Computed values

DFT (LDA) predicts that a (0001) film of Zr-In compound Zr3In (approximately 10 Å thick, with Al on the outermost In sites) has a work function of 4.22 eV.